Computed values

According to harmonic transition-state theory on RPBE//rev-vdW-DF2, the reaction Ru(C6H6)(chd)* → Ru(cyclo[CH2CHCHCHCHCH])(C6H6)* + H* on Al-terminated RuAl(100) precovered with 14.9 Al per nm² (1.61 nm² cell, chd: 1,3-cyclohexadiene) (remark: the barrier may be too high, as the path starts above the reactants' lowest state; the layer is metastable; the barrier may be too low, as DFT didn't follow the whole path; may be too fast, as any rise to the separated fragments isn't counted; the reactant is unbound in this method, so this means little) has a log10 of the forward rate constant in s⁻¹ at 200 °C of 4.2, a log10 of the forward rate constant in s⁻¹ at 300 °C of 5.5 and a log10 of the forward rate constant in s⁻¹ at 400 °C of 6.4.

At the LDA on r²SCAN+rVV10 geometries level, a shorted capacitor of polar (Pca21) Hf0.5Zr0.5O2 (111) between Ru(0001) electrodes (6 cation planes thick, ordered alloy, hcp Ru strained to fit the film, abrupt single-domain model, polarization counted from cubic fluorite, with Al in place of the metal of the electrode's first plane at its top interface, polarized toward the top interface) (remark: not checked against measurements) shows an n-type barrier-height shift at the top interface compared with the unmodified one of -0.62 eV.

According to LDA, charge-compensated Y/Gd co-doped polar orthorhombic HfO₂ (Pca2_1) with Y on 6.25% and Gd on 6.25% of cation sites and vacancies on 3.12% of O sites (0 GPa, one Hf₂₈Y₂Gd₂O₆₂ quasirandom supercell, spatially uniform +P to −P switching, cross-plane oxygen motion through Pbcm) (remark: the same calculation in r2SCAN+rVV10 missed its lab check; real films switch at far lower fields) has a homogeneous-switching coercive field from the path's steepest slope, forward of 23.5 MV/cm and an intrinsic coercive field from the maximum slope of the switching path, backward of 29.1 MV/cm.

According to r²SCAN-D4/SMD//B3LYP-D4 with no outer waters, the aqueous equilibrium [Ce(H2O)8]³⁺ + C2H4NO2⁻ ⇌ [Ce(C2H4NO2)(H2O)6]²⁺ + 2 H2O (ligand, in any protonation state: acetohydroxamate) (remark: the same calculation in ωB97M-V/SMD missed its lab check; the method's mean absolute error on like measurements is 10.1 log units; Ce's f orbital was held fixed, which can move it by several kJ/mol) has a log₁₀ K_bind (25 °C) of 16.3.

According to r²SCAN+rVV10, a surface Zr atom (bonded to 6 O, and to O of the adsorbate; 1.1 Å below the adsorbate-free surface's top heavy atom) beside the adsorbed product of the step O-H* + Ti(OiPr)4 → O-Ti(OiPr)3* + iPrOH on surface-hydroxylated m-ZrO₂(001) (7.5 OH_br/nm²) (adsorbed at an areal density of 0.93/nm²) (remark: the product may have lower forms) has a smallest bonded Zr–O distance of 2.02 Å, a longest Zr-O bond distance of 2.32 Å and a zirconium–oxygen bond distance to the adsorbate of 2.28 Å.

According to r2SCAN, an O atom (bonded to 2 In and 2 Zn; 2.75 Å from the defect) at two interstitial H from a split H2 (charge 0; as one H on metal and a hydroxyl; the metals nearest to either H are Zn at 1.7 Å, Zn at 2.0 Å, In at 2.5 Å, In at 2.6 Å and In at 2.6 Å) in amorphous 5:1:3 indium-gallium-zinc oxide (remark: such values missed their lab check; a learned potential made the glass) has an oxygen-17 quadrupolar coupling C_Q of 2.69 MHz and an asymmetry parameter η of the electric field gradient tensor of 0.73.

According to DD-r²SCAN, the complex formed by oxygen at an interstitial site and hafnium on the silicon site in β-silicon nitride (total magnetization (μB): 1 for q = -1, 0 for q = -2, metastable minimum for q = -1) (remark: one charge is never the lowest (negative U)) has a mass-weighted displacement ΔQ between charge states -1 and -2 of 1.34 amu^½ Å and a largest shift in atomic position between the relaxed -1 and -2 charge states of 0.12 Å.

According to r2SCAN, (001) cleavage through a layer of substitutional Ru on Mo sites in molybdenum disilicide (I4/mmm) (C11b structure with 2.44 Ru atoms per nm² (equivalently 1 per 4 2D primitive cells), neutral cell, separation between planes 1.33 Å apart, both cleavage faces terminated by Si) (remark: not checked against measurements) has a change in relaxed work of separation per Ru atom (bulk-to-surface segregation energy, negative if embrittling) of -0.79 eV, a relative shift of the relaxed separation work from the pure-crystal value of -6.2 % and a Griffith work of fracture after relaxation (both fracture surfaces together) of 4.62 J m-2.

According to LAK on r²SCAN geometries, an O atom (neighbours Ga at 1.86 Å (which has 3 O), Zn at 1.93 Å (4 O), In at 2.07 Å (6 O); 3.41 Å from the defect) at an O vacancy holding one H (charge 0; as H on metal; the missing O was bonded to 1 In, 1 Ga and 1 Zn; nearest metals Ga at 1.9 Å, Zn at 1.9 Å, In at 2.5 Å, Ga at 2.6 Å and In at 2.9 Å) in amorphous InGaZnO₄ (remark: a learned potential made the glass; it may ionize in a larger cell; this form is never the stable one in HSE06) has a s-like net spin within the atom's PAW radius of 0.004 electrons and an atomic p spin population (PAW sphere) of 0.064 electrons.

According to r2SCAN, a near-interface oxygen vacancy in the a-Al₂O₃/ZnO(112̄0) stack (3-coordinate site (bonded to Al) in a-Al₂O₃, 3.5 Å away from interface 2, electron chemical potential at the ZnO VBM, O₂ molecules as reservoir) (remark: one site in one model; not checked against measurements) has a ΔHf (q = 0) of 6.69 eV.

At the harmonic transition-state theory on RPBE//rev-vdW-DF2 level, the reaction Ti(CH3)2Cp2* → Ti(CH3)2(Cp)* + (Cp)* on Si-terminated C49-TiSi2(021) (axes a < c < b) (remark: the path may rise further; the barrier may be far too high, as the path may not begin at the reactant's lowest pose; only an estimate, as no saddle converged) shows a log10 of the forward rate constant in s⁻¹ at 200 °C of -2.1, a log10 of the forward rate constant in s⁻¹ at 300 °C of 0.7, a log10 of the forward rate constant in s⁻¹ at 400 °C of 2.7, a log10 of the backward rate constant in site⁻¹ s⁻¹ at 300 °C and unit coverages of 3.8 and a log10 of the reaction probability per incident gas molecule at 300 °C of -18.1.

According to HSE06, Al on Hf's site next to Ta on Hf's site in monoclinic HfO2 (P21/c) (charge -1, spin 1/2, about C1 symmetry, nucleus: O with 1 Al at 2.10 Å, 2 Hf at 2.15 to 2.36 Å and 1 Ta at 2.23 Å, 2.23 Å from the atom with the most spin) has a ¹⁷O A-tensor eigenvalue of smallest magnitude of 3.00 MHz, a ¹⁷O A-tensor eigenvalue of intermediate magnitude of 4.99 MHz, an oxygen-17 hyperfine interaction tensor eigenvalue farthest from zero of -6.52 MHz and a core spin-polarisation contribution to A_iso(¹⁷O) of 1.16 MHz.

According to HSE06, the complex formed by an oxygen vacancy defect and sulfur on the oxygen site in alpha-quartz silicon dioxide (P3₂21) (charge +1, spin 1/2, about C1 symmetry, nucleus: O with 2 Si at 1.61 to 1.62 Å, 3.19 Å from the atom with the most spin) (remark: this charge is never the stable one) has a PAW-sphere p spin population of the atom of 0.007 electrons.

According to HISS, a Ga dangling bond (backed by three N) with Ge in place of the Ga near the interface of SiO2 on the polar faces of Al0.25Ga0.75N (0.6 Å into the Al0.25Ga0.75N from interface 1, the metal face, (0001), of Al0.25Ga0.75N against SiO2) (remark: one site in one model; shallow levels aren't counted; includes a wider rearrangement of the stack; the carrier is trapped on other atoms nearby) has a stable charge state q at EF = EV (Al₀.₂₅Ga₀.₇₅N) of 2 e and an equilibrium charge state with EF at the conduction band edge of Al₀.₂₅Ga₀.₇₅N of -1 e.

According to HSE06 on r²SCAN geometries, a Zn atom (bonded to 3 O; to 4 O without the defect; 2.72 Å from the defect) at an O vacancy (charge +2; the missing O was bonded to 3 Ga and 1 Zn; nearest metals Ga at 2.4 Å, Ga at 2.4 Å, Ga at 2.5 Å, Zn at 2.7 Å and Zn at 3.0 Å) in amorphous Ga-Zn oxide (Ga:Zn = 2:1) (remark: such values missed their lab check; a learned potential made the glass; includes a lasting rearrangement of the glass) has a ⁶⁷Zn quadrupolar coupling constant C_Q of 59.8 MHz.

According to r²SCAN+rVV10, Pca2₁ HfO₂ with 12.5% La on cation sites and compensating vacancies on 3.12% of O sites, dopants filling adjacent cation planes perpendicular to the b axis in turn (fully relaxed Hf₂₈La₄O₆₂ supercell) (remark: not checked against measurements) has a Hill-averaged bulk modulus of 199 GPa and a Hill average of the shear modulus, μH of 96 GPa.